Calculated properties

| compound | space group | system | theory | work function [eV] |
|---|---|---|---|---|
| hexagonal intermetallic ScZrNi<sub>4</sub>Al<sub>2</sub>(10-11) slab | P-6m2, hexagonal | outermost layer Sc, subsurface Ni | r²SCAN | 3.40 |
| rhombohedral iron rhodium germanide FeRh<sub>4</sub>Ge<sub>2</sub>(10-11) slab | R-3m, rhombohedral | outermost layer Rh, subsurface Ge, Rh and Fe | r²SCAN | 4.39 |
| cubic Zr<sub>4</sub>C<sub>3</sub>N(210) slab | Pm-3m, cubic | outermost layer Zr<sub>2</sub>CN, subsurface Zr<sub>2</sub>C<sub>2</sub> | r²SCAN | 2.82 |
| A15 SnTa<sub>3</sub>(110) slab | - | outermost layer Ta, subsurface Ta and Ta | r²SCAN | 3.58 |
| L12 InMg<sub>3</sub>(110) slab | - | outermost layer MgIn, subsurface 2 Mg | r²SCAN | 3.86 |
| C15 Ni<sub>2</sub>Ca(111) slab | Fd-3m, cubic | outermost layer a half layer of Ni, subsurface Ca | r²SCAN | 2.70 |
| LaPd4Pt2 | I4/mmm | (110) surface, ending in LaPd2 over Pd | r²SCAN | 3.62 |
| trigonal titanium tin oxide Ti<sub>6</sub>Sn<sub>2</sub>O(0001) slab | P-3m1, trigonal | outermost layer a half layer of O, subsurface Sn | r²SCAN | 4.25 |